Q: What does r2SCAN give for a neutral Sr vacancy in Sr2Rh3Pt (R-3m) (24-atom cell, from the pure elements)?
A: The defect formation enthalpy ΔH_f is 3.04 eV.